{"compound": "Ca2BaBr6", "space_group": "P-31m, no. 162", "method": "PET-OMat-S (machine-learned potential)", "Voigt–Reuss–Hill shear modulus [GPa]": 7.08, "E_VRH [GPa]": 18.93, "elastic stiffness constant C11 [GPa]": 31.01, "elastic stiffness constant C12 [GPa]": 17.09, "elastic stiffness constant C13 [GPa]": 15.06, "elastic stiffness constant C33 [GPa]": 21.35}
{"compound": "Cu5NiRu2", "space_group": "P3m1, no. 156", "method": "PET-OMat-S (machine-learned potential)", "Voigt–Reuss–Hill shear modulus [GPa]": 69.55, "E_VRH [GPa]": 184.3, "elastic stiffness constant C11 [GPa]": 293.6, "elastic stiffness constant C12 [GPa]": 144.7, "elastic stiffness constant C13 [GPa]": 105.2, "elastic stiffness constant C33 [GPa]": 285.2}
{"compound": "Sn2Zn2SrBa", "space_group": "P-3m1, no. 164", "method": "PET-OMAD-S (machine-learned potential)", "Voigt–Reuss–Hill shear modulus [GPa]": 27.73, "E_VRH [GPa]": 67.00, "elastic stiffness constant C11 [GPa]": 97.37, "elastic stiffness constant C12 [GPa]": 19.97, "elastic stiffness constant C13 [GPa]": 24.13, "elastic stiffness constant C33 [GPa]": 40.33}
{"compound": "Pt8Mn", "space_group": "I4/mmm, no. 139", "method": "PET-OMat-S (machine-learned potential)", "Voigt–Reuss–Hill shear modulus [GPa]": 62.95, "E_VRH [GPa]": 171.6, "elastic stiffness constant C11 [GPa]": 308.8, "elastic stiffness constant C12 [GPa]": 139.9, "elastic stiffness constant C13 [GPa]": 181.7, "elastic stiffness constant C33 [GPa]": 254.4}
{"compound": "Sn3Sc8GeN2", "space_group": "Amm2, no. 38", "method": "PET-MAD-S 1.6 (machine-learned potential)", "Voigt–Reuss–Hill shear modulus [GPa]": 50.67, "E_VRH [GPa]": 126.5, "highest zone-center phonon frequency of the computed cell [cm^-1]": 537.0, "E_mix (ref. Sc4Sn2N and Sc4Ge2N, both I4/mmm) [meV atom⁻¹]": 11.60, "ν (Hill average)": 0.248, "vL (polycrystal) [km s⁻¹]": 5.569}
{"compound": "AgTlS2", "space_group": "I-42d", "method": "r2SCAN", "Voigt–Reuss–Hill shear modulus [GPa]": 13.05, "E_VRH [GPa]": 36.24, "elastic stiffness constant C11 [GPa]": 63.27, "elastic stiffness constant C12 [GPa]": 49.64, "elastic stiffness constant C13 [GPa]": 49.19, "elastic stiffness constant C33 [GPa]": 63.46}
{"compound": "Zn2Cd3S2Se3", "space_group": "R3m, no. 160", "method": "Stillinger-Weber (force field)", "Voigt–Reuss–Hill shear modulus [GPa]": 33.68, "E_VRH [GPa]": 86.40, "elastic stiffness constant C11 [GPa]": 118.5, "elastic stiffness constant C12 [GPa]": 44.06, "elastic stiffness constant C13 [GPa]": 39.37, "elastic stiffness constant C33 [GPa]": 113.8}
{"compound": "NiRhYB2C", "space_group": "I-4m2, no. 119", "method": "MACE-MPA-0 (machine-learned potential)", "Voigt–Reuss–Hill shear modulus [GPa]": 73.32, "E_VRH [GPa]": 193.4, "elastic stiffness constant C11 [GPa]": 262.0, "elastic stiffness constant C12 [GPa]": 151.0, "elastic stiffness constant C13 [GPa]": 121.0, "elastic stiffness constant C33 [GPa]": 294.5}
{"compound": "Co4PtNi3", "space_group": "R3m", "method": "EAM (force field)", "Voigt–Reuss–Hill shear modulus [GPa]": 62.75, "E_VRH [GPa]": 168.6, "elastic stiffness constant C11 [GPa]": 285.0, "elastic stiffness constant C12 [GPa]": 138.8, "elastic stiffness constant C13 [GPa]": 117.0, "elastic stiffness constant C33 [GPa]": 301.6}
{"compound": "MnMoTa2", "space_group": "P4/mmm, no. 123", "method": "MACE-MPA-0 (machine-learned potential)", "Voigt–Reuss–Hill shear modulus [GPa]": 98.02, "E_VRH [GPa]": 263.5, "elastic stiffness constant C11 [GPa]": 478.8, "elastic stiffness constant C12 [GPa]": 180.4, "elastic stiffness constant C13 [GPa]": 187.7, "elastic stiffness constant C33 [GPa]": 462.1}
{"compound": "W4Ta2Ti", "space_group": "C2/m, no. 12", "method": "EAM (force field)", "Voigt–Reuss–Hill shear modulus [GPa]": 107.6, "E_VRH [GPa]": 279.8, "ν (Hill average)": 0.300, "vL (polycrystal) [km s⁻¹]": 4.792, "polycrystalline transverse sound velocity [km s⁻¹]": 2.562, "θD from elastic constants [K]": 334.2}
{"compound": "Ni2IrLa", "space_group": "R3m, no. 160", "method": "PET-OMat-S (machine-learned potential)", "Voigt–Reuss–Hill shear modulus [GPa]": 29.66, "E_VRH [GPa]": 80.85, "elastic stiffness constant C11 [GPa]": 212.4, "elastic stiffness constant C12 [GPa]": 70.48, "elastic stiffness constant C13 [GPa]": 45.91, "elastic stiffness constant C33 [GPa]": 154.2}
{"compound": "Zn4Ge4Te3Se", "space_group": "P3m1, no. 156", "method": "MACE-MPA-0 (machine-learned potential)", "Voigt–Reuss–Hill shear modulus [GPa]": 16.59, "E_VRH [GPa]": 42.91, "elastic stiffness constant C11 [GPa]": 59.44, "elastic stiffness constant C12 [GPa]": 18.44, "elastic stiffness constant C13 [GPa]": 27.39, "elastic stiffness constant C33 [GPa]": 46.14}
{"compound": "Cu9Ti", "space_group": "C2/m, no. 12", "method": "EAM (force field)", "Voigt–Reuss–Hill shear modulus [GPa]": 29.86, "E_VRH [GPa]": 80.84, "highest zone-center phonon frequency of the computed cell [cm^-1]": 305.8, "ν (Hill average)": 0.353, "vL (polycrystal) [km s⁻¹]": 3.979, "polycrystalline transverse sound velocity [km s⁻¹]": 1.895}
{"compound": "Cd2HgSeTe2", "space_group": "P3m1", "method": "PBEsol", "Voigt–Reuss–Hill shear modulus [GPa]": 13.89, "E_VRH [GPa]": 37.71, "elastic stiffness constant C11 [GPa]": 66.63, "elastic stiffness constant C12 [GPa]": 34.71, "elastic stiffness constant C13 [GPa]": 30.48}
{"compound": "ordered Rb0.5K0.5Au", "space_group": "Amm2, no. 38", "method": "PBEsol", "Voigt–Reuss–Hill shear modulus [GPa]": 8.49, "E_VRH [GPa]": 22.01, "ν (Hill average)": 0.296, "vL (polycrystal) [km s⁻¹]": 2.117, "polycrystalline transverse sound velocity [km s⁻¹]": 1.141, "θD from elastic constants [K]": 118.2}